| Formula | System | Method | Remark | Result |
|---|---|---|---|---|
| gaseous Ga(OMe) | name: methoxogallium | ωB97M-V//ωB97X-D3(BJ) | - | cation relaxation energy (E_relaxed − E_neutral geometry) -0.37 eV |
| zircon-type HfSiO4 | Mg_i migration, path: the lowest for long-range travel along one line, charge +2 | r²SCAN | not checked against measurements | migration energy barrier 0.34 eV; migration volume ΔVm = ∂Em/∂P 1.4 Å3; slope of migration energy vs. tensile biaxial strain in the (001) plane -55 meV/%; strain coefficient of the migration energy under uniaxial tension along [100] -26 meV/% |
| antiparallel bilayer of PtSe2 on GaSe sliding from AbbA BaC to AbbA CbA stacking | sites lettered from the bottom, anions in capitals, strained to a common lattice | rev-vdW-DF2 | not checked against measurements | cell parameter a 3.747 Å; change in the electrostatic potential step (top vacuum minus bottom vacuum) -95.0 mV; switchable 2D polarization (half the absolute change in out-of-plane dipole moment per unit area) 0.421 pC/m |
| α-cristobalite SiO2(101) with 4.9 single silanols per nm² | C atom (in a molecule with no bond to the surface; bonded to 2 H and 2 C; C-C 1.49 to 1.52 Å) of intact adsorbed butanal, coverage 0.61 per nm² | r²SCAN ΔSCF on r²SCAN+rVV10 geometries | not checked against measurements; at best metastable, as a reacted form is lower | core-level C 1s binding-energy shift (relative to C bonded to 2 H and 2 C in gaseous butanal, 1.50 and 1.52 Å from its heavy neighbours) 0.11 eV; initial-state part of the C 1s shift (relative to C bonded to 2 H and 2 C in gaseous butanal, 1.50 and 1.52 Å from its heavy neighbours) 0.79 eV; final-state (screening) part of the C 1s shift (relative to C bonded to 2 H and 2 C in gaseous butanal, 1.50 and 1.52 Å from its heavy neighbours) -0.68 eV |
| bare W(110) | Hf(NO3)4 adsorbed on a full inhibitor layer of aniline (bound by aniline → C6H6N* + ½ H2; 2.0 per nm²), less one molecule per cell,, 1.48 nm² cell | rev-vdW-DF2//r²SCAN+rVV10 | not checked against measurements; the adsorbed precursor is ionized, so this holds only at about one per cell | ΔE_ads for the molecularly adsorbed state (negative = stable) -0.78 eV |
| elementary step PF3* + * → PF2* + F* on Rh(211) | - | harmonic transition-state theory on r²SCAN+rVV10//rev-vdW-DF2 | the same calculation in rev-vdW-DF2 missed its lab check on barriers; the slab's lower magnetic state isn't used | log10 of the forward rate constant in s⁻¹ at 200 °C 6.6; log10 of the forward rate constant in s⁻¹ at 300 °C 7.7; log10 of the forward rate constant in s⁻¹ at 400 °C 8.4; lg(k_rev/s⁻¹) at 300 °C, site-normalised, unit coverages 5.9; log₁₀ of the surface reaction probability per collision from the gas phase at 300 °C 0.0 |
| aniline adsorbed on Si(100)-(2×1), with one OH and one H on each dimer, and every OH on the same side of the row | coverage 0.85 per nm², intact | RPA@PBEsol//r²SCAN+rVV10 | not checked against measurements | adsorption energy, negative when adsorption is favourable -0.67 eV |
| bilayer α-In2Se3 with AbBcA BaCcB stacking (tetrahedral sides facing away from each other) | sites lettered from the bottom, anions in capitals, doped by two symmetric gates, carriers at 300 K, atoms held fixed | LDA | not checked against measurements | proportion of carriers residing in layer 1 from the bottom for a total sheet electron density of 0.3×10¹³ cm⁻² 0.48; proportion of carriers residing in layer 2 from the bottom for a total sheet electron density of 0.3×10¹³ cm⁻² 0.52; proportion of carriers residing in layer 1 from the bottom for a total sheet electron density of 1×10¹³ cm⁻² 0.48; proportion of carriers residing in layer 2 from the bottom for a total sheet electron density of 1×10¹³ cm⁻² 0.52; proportion of carriers residing in layer 1 from the bottom for a total sheet electron density of 3×10¹³ cm⁻² 0.48; proportion of carriers residing in layer 2 from the bottom for a total sheet electron density of 3×10¹³ cm⁻² 0.52 |